DFT results

Task: estimate the LC-ωPBE-D3(BJ)/SMD//B3LYP-D4 result for the aqueous cleavage of the Si-O bond of Si(OH)2-O in the ring Si(OH)2O(Si(OH)2O) (a cluster model of strained SiO2) by HF with H3O⁺ (3 further explicit waters, etchant at 1 mol/L, its parts already together, associative path) (remark: this method missed its lab check; no saddle was found, so a constrained structure stands in for it; in ωB97M-V/SMD it lies below a neighboring minimum, so is no barrier from that side).
Answer: Gibbs energy of the second transition state relative to the separated reactants (Si-O breaks, 25 °C) -10.8 kJ/mol

Q: What does r²SCAN+rVV10 give for SiF4 on hydroxylated β-Ga2O3(010) with 5.8 μ1-OH and 5.8 bridging OH per nm² (coverage 0.73 per nm², intact) (remark: a bond of the surface opens)?
A: The shortest bond from adsorbate F to surface Ga is 2.04 Å, the shortest bond from adsorbate Si to surface O is 1.76 Å, the shortest hydrogen bond (O-H···F, from the surface's H to the acceptor) is 1.67 Å and the largest change in Si-F bond length on adsorption is 0.180 Å.